Relaxed structures from a DFT study of these cases:
- an O vacancy with added H near the interface of orthorhombic Hf0.5Zr0.5O2(100) on amorphous SiO2
- an O vacancy near the interface of orthorhombic Hf0.5Zr0.5O2(100) on amorphous SiO2

They can include metastable forms and reference structures, such as a clean host or a free molecule. Learned potentials proposed many of the starting structures, and made any amorphous part.

A periodic cell (HHf25O173Si37Zr25, charge +3), relaxed in r2SCAN:
261
Lattice="11.3069 0 0 0.0483 11.343 0 0 0 25.8547" pbc="T T T"
O 11.156 10.338 0.022
O 6.717 1.095 0.149
O 2.841 6.05 0.215
O 4.947 7.657 0.181
O 7.247 8.862 0.246
O 9.288 1.917 0.279
O 0.271 6.795 0.346
O 2.426 10.945 0.348
O 4.859 4.14 0.425
Hf 1.047 4.971 0.847
Zr 2.429 1.892 0.921
Zr 9.116 4.137 0.881
Hf 3.533 9.3 0.918
Zr 11.259 8.662 1.15
Zr 6.834 10.722 1.234
Hf 5.91 2.79 1.346
Zr 4.644 5.879 1.274
Hf 10.472 0.666 1.419
Hf 8.218 7.441 1.404
O 8.797 10.774 1.741
O 4.245 1.637 1.789
O 10.907 3.709 1.807
O 1.839 8.5 1.847
O 6.569 6.255 1.941
O 7.716 3.345 2.426
O 2.041 3.502 2.428
O 5.316 10.184 2.391
O 0.936 1.163 2.471
O 8.917 5.632 2.558
O 4.175 7.998 2.58
O 9.897 7.975 2.561
O 6.496 1.071 2.741
O 11.057 10.284 2.662
O 3.345 5.677 2.789
O 5.321 4.014 3.038
O 0.723 6.161 2.958
O 7.461 8.727 2.97
O 9.783 1.634 3.132
O 3.014 10.8 3.085
Zr 2.404 7.424 3.531
Zr 4.596 0.581 3.612
Zr 0.259 2.908 3.609
Zr 7.135 5.04 3.567
Zr 9.287 9.772 3.682
Hf 5.587 8.742 3.873
Hf 7.95 1.81 4.031
Hf 3.419 4.092 4.023
Hf 10.329 6.339 3.991
Hf 1.251 10.958 3.978
O 3.501 2.042 4.494
O 10.28 4.287 4.519
O 1.232 8.838 4.489
O 8.056 11.097 4.542
O 5.854 6.539 4.61
O 5.086 10.382 5.038
O 0.509 1.351 5.051
O 7.281 3.577 5.076
H 6.558 7.025 5.086
O 9.612 8.179 5.062
O 1.664 3.613 5.245
O 2.646 5.901 5.176
O 8.379 5.92 5.23
O 3.893 8.14 5.153
O 10.723 10.448 5.254
O 6.181 1.319 5.358
O 4.685 4.363 5.734
O 6.89 8.653 5.674
O 2.453 11.113 5.749
O 9.148 2.051 5.787
O 0.103 6.551 5.754
Zr 4.258 6.39 6.245
Zr 2.288 1.848 6.317
Zr 9.048 4.111 6.294
Zr 0.135 8.704 6.261
Zr 6.853 10.921 6.323
Hf 10.374 0.663 6.621
Hf 8.347 7.574 6.592
Hf 3.65 9.717 6.606
Hf 5.836 2.898 6.681
Hf 1.245 5.155 6.712
O 1.976 8.52 7.112
O 8.699 10.8 7.143
O 4.127 1.801 7.224
O 10.845 4.048 7.221
O 0.823 1.164 7.633
O 3.065 5.661 7.72
O 10.008 7.973 7.687
O 5.404 10.24 7.664
O 7.612 3.458 7.766
O 8.473 5.852 7.828
O 4.331 7.934 7.767
O 11.064 10.255 7.825
O 6.527 1.174 7.979
O 1.934 3.419 7.957
O 7.547 8.589 8.261
O 9.761 1.723 8.443
O 5.231 4.072 8.373
O 0.724 6.265 8.403
O 3.069 10.807 8.377
Zr 2.504 7.459 8.917
Zr 9.246 9.763 8.919
Zr 4.755 0.64 9.008
Zr 0.158 2.879 9.013
Zr 6.948 5.088 9.134
Hf 10.179 6.405 9.232
Hf 1.229 10.854 9.179
Hf 5.738 8.719 9.27
Hf 7.958 1.878 9.398
Hf 3.397 4.034 9.372
O 5.759 6.614 9.526
O 1.201 8.791 9.633
O 10.244 4.344 9.821
O 8.229 11.246 9.925
O 3.527 1.988 9.992
O 0.614 1.225 10.166
O 9.602 8.151 10.236
O 2.731 5.824 10.266
O 5.152 10.45 10.271
O 10.714 10.392 10.39
O 7.326 3.647 10.505
O 8.433 5.942 10.48
O 3.927 8.183 10.457
O 6.176 1.44 10.652
O 1.604 3.559 10.651
O 7.037 8.933 10.899
O 4.729 4.322 11.003
O 11.294 6.535 11.024
O 2.27 10.852 11.132
O 9.198 2.177 11.182
Zr 4.448 6.409 11.442
Zr 0.153 8.662 11.473
Zr 2.201 1.56 11.57
Zr 9.073 4.26 11.607
Hf 10.079 0.413 11.748
Zr 6.756 10.937 11.711
Hf 1.253 5.288 11.897
Hf 8.259 7.569 11.866
O 6.383 6.413 12.113
Hf 5.907 3.026 12.188
O 1.884 8.189 12.217
Hf 3.381 9.519 12.33
O 10.902 3.99 12.554
O 8.505 11.072 12.563
O 0.324 1.484 12.682
O 3.058 5.803 12.852
O 9.915 8.186 12.894
O 3.532 0.996 12.964
O 8.774 5.824 13.045
O 11.029 10.308 12.98
O 4.618 7.787 13.131
O 5.195 10.382 13.114
O 6.134 1.253 13.182
O 1.925 3.297 13.298
O 7.458 3.824 13.264
Si 0.32 2.881 13.484
Si 6.102 7.273 13.548
O 7.283 8.328 13.506
O 4.54 3.434 13.587
Si 4.831 0.493 13.827
O 0.846 5.877 13.796
Si 10.374 9.257 14.062
O 2.693 9.87 14.142
Si 7.798 5.176 14.202
Si 3.184 3.507 14.437
Si 2.329 6.13 14.356
O 6.456 6.055 14.591
O 0.354 8.66 14.81
O 11.054 2.69 14.922
O 2.921 4.891 15.212
O 2.623 7.463 15.182
Si 1.91 8.924 15.192
O 9.239 9.584 15.153
O 4.768 0.652 15.439
O 2.868 2.323 15.485
O 8.658 4.988 15.535
O 0.377 0.268 15.989
Si 11.066 1.735 16.241
Si 4.103 1.812 16.405
O 9.545 7.334 16.45
O 5.041 3.146 16.543
O 9.507 1.535 16.605
Si 9.243 8.921 16.662
O 1.832 9.544 16.69
Si 9.421 5.755 16.766
O 10.804 4.961 17.049
Si 0.588 10.472 17.164
O 7.488 3.056 17.289
O 0.545 2.588 17.361
O 10.501 9.646 17.403
O 7.82 9.124 17.451
Si 6.041 3.573 17.755
O 3.671 1.371 17.899
Si 8.672 2.138 17.852
Si 11.064 3.774 18.145
O 6.114 5.146 18.153
O 8.659 5.572 18.157
O 0.925 11.274 18.522
O 8.022 0.915 18.668
O 9.705 3.061 18.706
Si 7.088 8.899 18.918
Si 7.344 5.797 19.032
O 5.564 2.733 19.05
O 5.471 9.055 19.182
O 7.307 7.366 19.332
Si 4.26 1.833 19.361
O 0.629 4.309 19.364
O 1.223 6.898 19.701
O 7.803 9.94 19.928
Si 8.438 0.055 19.967
Si 0.31 10.942 19.981
O 10.07 11.283 20.026
O 4.724 0.526 20.161
O 0.51 9.367 20.17
O 3.289 2.654 20.388
O 7.484 5.034 20.444
Si 1.127 5.428 20.378
O 3.066 8.722 20.362
Si 1.542 8.224 20.582
Si 4.67 8.776 20.585
O 2.601 5.101 20.926
O 0.98 0.466 21.124
O 5.068 4.389 21.163
O 7.991 0.881 21.26
O 5.148 7.413 21.336
Si 3.565 3.918 21.395
Si 4.687 0.131 21.732
Si 6.566 4.598 21.692
O 0.161 5.509 21.688
O 5.027 9.898 21.707
O 1.16 7.895 22.136
O 7.16 3.229 22.287
O 3.262 0.419 22.39
Si 7.227 1.633 22.422
Si 1.69 0.665 22.534
O 5.759 0.985 22.59
O 6.474 5.744 22.844
Si 0.455 6.609 22.836
Si 5.445 6.994 22.867
O 3.405 3.685 23.008
O 1.405 2.142 23.148
O 4.072 6.655 23.664
O 10.397 6.831 23.679
O 6.17 8.2 23.714
O 1.203 10.948 23.66
O 8.103 1.395 23.781
O 1.567 6.153 23.926
Si 2.53 2.866 24.087
Si 2.806 6.915 24.65
O 3.328 1.774 24.972
O 2.632 8.461 25.126
Si 10.149 6.494 25.247
Si 5.89 8.682 25.202
Si 1.115 11.154 25.233
Si 7.916 1.925 25.256
O 1.872 3.613 25.444
O 10.644 4.816 25.463
O 7.419 3.428 25.636
O 5.202 10.106 25.595
O 0.593 1.279 25.789
O 8.611 5.946 25.82
O 9.65 8.044 25.851

A periodic cell (HHf25O173Si37Zr25, charge +3), relaxed in r2SCAN:
261
Lattice="11.3069 0 0 0.0483 11.343 0 0 0 25.8547" pbc="T T T"
O 11.163 10.332 0.016
O 6.718 1.102 0.163
O 2.84 6.05 0.2
O 4.934 7.675 0.194
O 9.288 1.92 0.294
O 0.281 6.793 0.33
O 7.244 8.857 0.267
O 4.866 4.142 0.45
O 2.434 10.949 0.351
Zr 2.442 1.876 0.913
Zr 9.1 4.141 0.931
Hf 1.049 4.973 0.856
Hf 3.548 9.314 0.976
Zr 11.275 8.652 1.137
Zr 6.832 10.722 1.248
Zr 4.634 5.894 1.271
Hf 10.474 0.656 1.411
Hf 5.923 2.798 1.372
Hf 8.229 7.439 1.418
O 8.803 10.764 1.74
O 4.256 1.619 1.794
O 10.908 3.717 1.823
O 1.849 8.488 1.86
O 6.543 6.294 1.985
O 2.04 3.465 2.429
O 5.351 10.129 2.423
O 0.943 1.138 2.463
O 7.699 3.37 2.46
O 8.886 5.646 2.597
O 4.19 7.962 2.616
O 9.928 7.966 2.552
O 6.505 1.061 2.748
O 3.31 5.64 2.747
O 11.061 10.275 2.662
O 0.73 6.14 2.935
O 7.507 8.709 2.999
O 3.021 10.755 3.046
O 9.791 1.641 3.12
O 5.317 4.009 3.07
Zr 2.413 7.398 3.528
Zr 4.609 0.532 3.602
Zr 0.272 2.882 3.597
Zr 7.061 5.139 3.658
Zr 9.288 9.772 3.677
Hf 5.658 8.63 3.95
Hf 7.957 1.848 4.017
Hf 3.425 4.059 3.994
Hf 10.339 6.325 3.977
Hf 1.263 10.931 3.962
O 3.484 1.992 4.48
O 10.323 4.267 4.524
O 1.24 8.822 4.492
O 8.105 11.146 4.538
O 5.905 6.564 4.747
O 0.522 1.321 5.045
O 9.621 8.155 5.043
O 5.085 10.352 5.045
O 7.288 3.596 5.111
O 2.684 5.863 5.145
O 8.473 5.886 5.233
O 3.882 8.136 5.171
O 6.174 1.324 5.345
O 1.672 3.59 5.253
O 10.732 10.421 5.258
O 4.666 4.293 5.727
O 0.152 6.541 5.738
O 6.99 8.858 5.675
O 2.475 11.093 5.741
O 9.175 2.054 5.779
Zr 4.345 6.368 6.148
Zr 0.137 8.671 6.248
Zr 2.3 1.833 6.295
Zr 9.101 4.105 6.266
Zr 6.878 10.92 6.285
Hf 8.28 7.556 6.494
Hf 10.385 0.646 6.603
Hf 3.664 9.714 6.593
Hf 5.85 2.887 6.665
Hf 1.298 5.146 6.693
O 2 8.521 7.119
O 4.131 1.811 7.24
O 10.882 4.053 7.232
O 8.705 10.835 7.166
O 0.833 1.148 7.626
O 9.949 7.951 7.632
O 3.11 5.656 7.721
O 5.41 10.26 7.683
O 7.653 3.421 7.781
O 8.493 5.821 7.804
O 4.411 7.878 7.774
O 11.071 10.222 7.817
O 6.519 1.19 7.998
O 1.95 3.41 7.963
O 7.527 8.562 8.257
O 9.785 1.71 8.447
O 5.269 4.128 8.366
O 0.735 6.282 8.387
O 3.077 10.802 8.385
H 5.069 6.57 8.767
Zr 2.494 7.458 8.887
Zr 9.243 9.732 8.881
Zr 4.751 0.665 9
Zr 0.166 2.873 8.999
Zr 7.06 4.972 9.079
Hf 10.175 6.401 9.184
Hf 1.226 10.848 9.164
Hf 5.746 8.833 9.272
Hf 7.983 1.825 9.394
Hf 3.397 4.043 9.361
O 5.749 6.576 9.465
O 1.205 8.782 9.631
O 10.229 4.341 9.806
O 8.228 11.214 9.932
O 3.545 2.007 10.01
O 0.63 1.217 10.162
O 9.611 8.131 10.212
O 2.727 5.825 10.271
O 5.142 10.488 10.302
O 8.406 5.936 10.448
O 3.973 8.161 10.427
O 10.711 10.375 10.377
O 7.352 3.607 10.497
O 1.601 3.563 10.647
O 6.192 1.437 10.678
O 7.04 8.944 10.882
O 4.727 4.337 11.014
O 11.282 6.517 11.013
O 2.264 10.843 11.133
O 9.225 2.165 11.181
Zr 4.382 6.403 11.501
Zr 0.16 8.648 11.459
Zr 2.202 1.554 11.566
Zr 9.084 4.248 11.591
Hf 10.092 0.396 11.74
Zr 6.763 10.948 11.739
Hf 8.26 7.567 11.835
Hf 1.232 5.281 11.898
O 6.352 6.462 12.057
Hf 5.893 3.018 12.188
O 1.908 8.168 12.19
Hf 3.371 9.534 12.346
O 10.899 3.977 12.547
O 8.515 11.085 12.576
O 0.328 1.469 12.68
O 3.03 5.787 12.886
O 9.908 8.181 12.874
O 3.522 0.965 12.971
O 8.757 5.824 13.012
O 11.039 10.289 12.968
O 5.198 10.372 13.134
O 6.124 1.252 13.202
O 7.445 3.826 13.246
O 4.598 7.79 13.157
O 1.915 3.284 13.302
Si 0.312 2.865 13.482
Si 6.1 7.295 13.52
O 7.287 8.341 13.476
O 4.522 3.424 13.589
Si 4.825 0.484 13.844
O 0.814 5.867 13.801
Si 10.363 9.247 14.049
O 2.671 9.855 14.149
Si 7.789 5.18 14.179
Si 3.168 3.494 14.446
Si 2.287 6.112 14.387
O 6.445 6.061 14.543
O 0.336 8.641 14.803
O 11.027 2.686 14.913
O 9.226 9.585 15.135
O 2.886 4.87 15.23
O 2.592 7.447 15.203
Si 1.884 8.912 15.203
O 4.759 0.642 15.454
O 2.856 2.304 15.489
O 8.644 5.005 15.514
O 0.36 0.275 15.982
Si 11.047 1.741 16.24
Si 4.093 1.806 16.416
O 9.52 7.346 16.445
O 5.027 3.145 16.541
O 9.491 1.539 16.612
Si 9.219 8.935 16.652
O 1.802 9.546 16.693
Si 9.401 5.766 16.757
O 10.786 4.976 17.036
Si 0.563 10.484 17.163
O 0.531 2.606 17.348
O 7.475 3.066 17.285
O 7.796 9.146 17.436
O 10.475 9.661 17.393
Si 6.027 3.581 17.752
O 3.662 1.371 17.91
Si 8.659 2.152 17.858
Si 11.053 3.792 18.136
O 6.095 5.156 18.144
O 8.635 5.574 18.143
O 0.898 11.299 18.513
O 8.01 0.936 18.682
O 9.697 3.079 18.701
Si 7.071 8.917 18.91
O 5.554 2.745 19.049
Si 7.324 5.809 19.024
O 5.455 9.072 19.185
O 0.623 4.33 19.349
O 7.293 7.381 19.308
Si 4.255 1.842 19.37
O 1.223 6.912 19.698
O 7.794 9.952 19.92
Si 8.427 0.067 19.977
Si 0.301 10.957 19.979
O 10.059 11.292 20.033
O 0.509 9.381 20.143
O 4.732 0.54 20.169
O 3.282 2.661 20.393
O 7.466 5.056 20.439
Si 1.124 5.442 20.373
O 3.059 8.733 20.383
Si 1.53 8.239 20.583
Si 4.665 8.791 20.596
O 2.598 5.109 20.915
O 0.977 0.473 21.122
O 5.061 4.396 21.166
O 7.982 0.883 21.275
O 5.156 7.431 21.341
Si 3.557 3.929 21.399
Si 4.688 0.146 21.741
Si 6.557 4.614 21.694
O 0.158 5.518 21.681
O 5.029 9.914 21.715
O 1.116 7.919 22.129
O 7.161 3.245 22.28
O 3.259 0.433 22.385
Si 7.224 1.651 22.433
Si 1.687 0.673 22.534
O 5.754 1.006 22.601
O 6.465 5.757 22.848
Si 0.439 6.618 22.834
Si 5.442 7.014 22.877
O 3.39 3.7 23.01
O 1.398 2.148 23.146
O 4.064 6.689 23.665
O 10.379 6.81 23.681
O 6.171 8.214 23.73
O 1.209 10.948 23.656
O 8.1 1.419 23.791
O 1.566 6.184 23.912
Si 2.522 2.873 24.089
Si 2.797 6.944 24.656
O 3.33 1.776 24.96
O 2.623 8.482 25.157
Si 5.887 8.693 25.22
Si 1.125 11.147 25.232
Si 7.915 1.934 25.274
Si 10.144 6.48 25.254
O 1.871 3.611 25.45
O 10.635 4.812 25.488
O 5.207 10.12 25.618
O 7.419 3.435 25.663
O 0.597 1.272 25.784
O 8.604 5.938 25.846
O 9.651 8.034 25.851

A periodic cell (HHf25O173Si37Zr25, charge +3), relaxed in r2SCAN:
261
Lattice="11.3069 0 0 0.0483 11.343 0 0 0 25.8547" pbc="T T T"
O 11.168 10.341 0.006
O 6.721 1.114 0.157
O 2.846 6.06 0.196
O 4.945 7.679 0.177
O 9.293 1.934 0.295
O 0.29 6.801 0.322
O 7.253 8.861 0.257
O 2.441 10.953 0.345
O 4.866 4.15 0.466
Zr 2.447 1.887 0.918
Zr 9.106 4.147 0.933
Hf 1.055 4.984 0.856
Hf 3.555 9.314 0.947
Zr 11.274 8.661 1.127
Zr 6.837 10.728 1.234
Zr 4.636 5.91 1.271
Hf 10.483 0.664 1.402
Hf 5.929 2.804 1.372
Hf 8.233 7.44 1.412
O 8.808 10.775 1.73
O 4.261 1.626 1.79
O 10.921 3.726 1.822
O 1.852 8.497 1.842
O 6.55 6.291 1.977
O 7.702 3.376 2.45
O 5.346 10.139 2.401
O 0.948 1.149 2.457
O 2.058 3.475 2.455
O 9.931 7.967 2.542
O 8.886 5.65 2.604
O 4.192 7.965 2.589
O 11.063 10.283 2.648
O 6.511 1.062 2.737
O 3.317 5.647 2.752
O 0.731 6.144 2.931
O 7.507 8.719 2.982
O 9.804 1.651 3.113
O 5.322 4.005 3.097
O 3.021 10.774 3.05
Zr 2.41 7.41 3.512
Zr 4.607 0.541 3.594
Zr 0.283 2.897 3.602
Zr 7.057 5.143 3.662
Zr 9.296 9.768 3.665
Hf 5.655 8.645 3.922
Hf 7.976 1.839 3.993
Hf 3.441 4.083 4.022
Hf 10.345 6.319 3.981
Hf 1.259 10.94 3.956
O 3.522 2.021 4.498
O 10.322 4.27 4.53
O 1.228 8.824 4.472
O 8.119 11.138 4.527
O 5.875 6.582 4.713
O 0.515 1.334 5.036
O 9.622 8.149 5.034
O 5.089 10.357 5.029
O 7.295 3.575 5.082
O 3.858 8.181 5.131
O 2.698 5.882 5.151
O 10.734 10.425 5.25
O 6.194 1.292 5.318
O 1.692 3.597 5.273
O 8.453 5.877 5.253
O 0.16 6.541 5.738
O 6.983 8.839 5.664
O 2.455 11.109 5.731
O 9.16 2.055 5.781
O 4.714 4.34 5.815
Zr 4.343 6.469 6.145
Zr 0.143 8.675 6.245
Zr 2.302 1.826 6.307
Zr 9.081 4.099 6.288
Zr 6.883 10.885 6.28
Hf 8.297 7.559 6.499
Hf 10.376 0.644 6.589
Hf 5.891 2.814 6.605
Hf 3.665 9.74 6.595
Hf 1.309 5.152 6.7
O 1.987 8.536 7.112
O 4.139 1.766 7.21
O 10.876 4.069 7.226
O 8.706 10.824 7.156
O 0.807 1.157 7.616
O 9.965 7.958 7.631
H 4.613 4.549 7.734
O 3.145 5.649 7.721
O 4.359 7.958 7.727
O 5.413 10.265 7.668
O 7.561 3.492 7.769
O 8.504 5.851 7.831
O 11.06 10.233 7.818
O 6.527 1.196 7.981
O 1.935 3.408 7.997
O 7.531 8.562 8.239
O 9.742 1.754 8.421
O 5.14 4.036 8.385
O 0.758 6.278 8.389
O 3.063 10.822 8.377
Zr 2.533 7.454 8.88
Zr 9.233 9.743 8.89
Zr 4.749 0.642 8.995
Zr 0.118 2.862 8.989
Zr 7.031 5.146 9.138
Hf 10.201 6.412 9.188
Hf 5.74 8.723 9.246
Hf 1.214 10.839 9.16
Hf 7.943 1.887 9.391
Hf 3.243 3.997 9.532
O 5.742 6.583 9.475
O 1.214 8.772 9.627
O 10.232 4.348 9.812
O 8.254 11.262 9.933
O 3.504 1.962 10.051
O 0.614 1.214 10.15
O 9.614 8.142 10.208
O 2.676 5.84 10.31
O 5.151 10.45 10.263
O 3.939 8.167 10.436
O 10.706 10.379 10.371
O 7.305 3.667 10.493
O 8.438 5.956 10.465
O 6.174 1.447 10.648
O 1.568 3.557 10.704
O 7.053 8.94 10.873
O 4.691 4.313 11.024
O 11.266 6.529 11.03
O 2.234 10.812 11.148
O 9.188 2.188 11.177
Zr 4.421 6.405 11.447
Zr 0.161 8.663 11.453
Zr 2.168 1.496 11.604
Zr 9.072 4.259 11.597
Hf 10.042 0.398 11.722
Zr 6.743 10.936 11.699
Hf 1.218 5.321 11.947
Hf 8.266 7.582 11.853
O 6.371 6.43 12.08
Hf 5.893 3.022 12.192
O 1.885 8.159 12.217
Hf 3.37 9.502 12.348
O 10.884 4.001 12.574
O 8.487 11.067 12.569
O 0.282 1.484 12.669
O 3.054 5.793 12.883
O 9.917 8.188 12.881
O 3.5 0.941 12.993
O 8.757 5.827 13.026
O 11.025 10.309 12.96
O 4.608 7.783 13.127
O 5.197 10.364 13.113
O 6.109 1.246 13.172
O 1.899 3.275 13.326
O 7.446 3.823 13.259
Si 0.292 2.872 13.489
Si 6.1 7.276 13.525
O 7.281 8.331 13.488
O 4.515 3.404 13.586
Si 4.825 0.47 13.836
O 0.842 5.881 13.843
Si 10.376 9.26 14.05
Si 7.789 5.178 14.19
O 2.693 9.847 14.157
Si 2.335 6.115 14.392
Si 3.167 3.483 14.452
O 6.443 6.055 14.564
O 0.353 8.657 14.801
O 11.01 2.673 14.919
O 9.24 9.589 15.139
O 2.918 4.866 15.235
O 2.622 7.451 15.215
Si 1.902 8.909 15.21
O 4.776 0.634 15.447
O 2.867 2.296 15.501
O 8.649 5.001 15.523
O 0.372 0.267 15.982
Si 11.051 1.728 16.245
Si 4.112 1.796 16.415
O 9.533 7.345 16.44
O 5.047 3.135 16.535
O 9.501 1.513 16.633
Si 9.232 8.933 16.652
O 1.818 9.54 16.701
Si 9.414 5.765 16.757
O 10.798 4.972 17.033
Si 0.577 10.478 17.165
O 0.539 2.599 17.346
O 7.492 3.062 17.285
O 7.809 9.143 17.437
O 10.489 9.654 17.398
Si 6.043 3.579 17.746
O 3.688 1.362 17.911
Si 8.669 2.146 17.868
Si 11.064 3.788 18.133
O 6.112 5.156 18.131
O 8.655 5.579 18.148
O 0.912 11.297 18.513
O 8.008 0.942 18.7
O 9.709 3.077 18.704
Si 7.082 8.915 18.909
O 5.567 2.753 19.048
Si 7.336 5.808 19.019
O 5.467 9.077 19.185
O 0.636 4.328 19.343
O 7.297 7.378 19.307
Si 4.273 1.843 19.37
O 1.231 6.913 19.695
O 7.81 9.944 19.921
Si 8.437 0.061 19.982
Si 0.311 10.959 19.978
O 10.069 11.295 20.026
O 0.519 9.384 20.149
O 4.758 0.547 20.175
O 3.294 2.66 20.39
O 7.474 5.05 20.432
Si 1.132 5.441 20.368
O 3.069 8.732 20.378
Si 1.539 8.239 20.581
Si 4.674 8.792 20.593
O 2.605 5.109 20.915
O 0.984 0.48 21.12
O 5.067 4.399 21.165
O 7.996 0.863 21.29
O 5.166 7.43 21.334
Si 3.564 3.928 21.397
Si 4.7 0.147 21.745
Si 6.567 4.609 21.686
O 0.164 5.516 21.674
O 5.032 9.912 21.716
O 1.129 7.915 22.127
O 7.167 3.237 22.268
O 3.268 0.442 22.38
Si 7.234 1.644 22.437
Si 1.696 0.681 22.531
O 5.767 0.997 22.614
O 6.478 5.753 22.841
Si 0.447 6.615 22.828
Si 5.455 7.009 22.868
O 3.4 3.701 23.01
O 1.407 2.155 23.148
O 4.077 6.682 23.656
O 10.388 6.808 23.675
O 6.185 8.21 23.718
O 1.219 10.954 23.651
O 8.114 1.428 23.794
O 1.575 6.177 23.906
Si 2.53 2.878 24.091
Si 2.807 6.942 24.642
O 3.336 1.782 24.964
O 2.636 8.482 25.134
Si 10.152 6.483 25.249
Si 5.901 8.696 25.204
Si 1.133 11.156 25.226
Si 7.921 1.947 25.273
O 1.881 3.618 25.455
O 10.645 4.817 25.488
O 5.218 10.124 25.596
O 7.423 3.446 25.66
O 0.605 1.281 25.779
O 8.614 5.94 25.845
O 9.655 8.037 25.841
